Calculated properties

LAK gives NbPt2Al3 (Pmc21) an electronic DOS in a window of about ±0.4 eV centered on the Fermi energy of 0.389 states/eV per atom.

HSE06@PBE predicts that a sheet of BN (Fmm2) (1 layer) has an ionization energy of 6.62 eV.